Ba2NbSnO6 (Fm-3m) by BEEF-vdW (remark: doubtful: the cell and its end members may not have kept one structure) -> ΔH_mix relative to BaNbO3 (Pm-3m) and BaSnO3 (Pm-3m) 26.00 meV per atom